First-principles data

formula & symmetry & system & functional & defect formation energy [eV] \\
\hline
MgCdZn2O4 & P-42m & neutral Zn vacancy, supercell size: 32 atoms, reference: pure elements & PBEsol & 5.72 \\